Simulation summary

TASK on r2SCAN geometries gives Mg-doped InAlP2 (P-4m2, 6.25% of In sites substituted, 6.8×10²⁰ cm⁻³) (chemically ordered alloy, periodic neutral impurities, r2SCAN lattice of the undoped host, spin-orbit coupling neglected) (remark: not checked against measurements) an E_F depth below E_V (undoped host in the RBA, same hole density p) of 0.220 eV and a D(E_F) for rigid bands of the pure host at matched hole density of 6.5e+21 per eV per cm³.